Computed values

crystal; space group; system; method; calculated E_gap [eV]
MnTiF₆ (manganese hexafluorotitanate); P1̄, triclinic; -1% biaxial strain in the (010) plane; hybrid DFT (HSE06); 3.5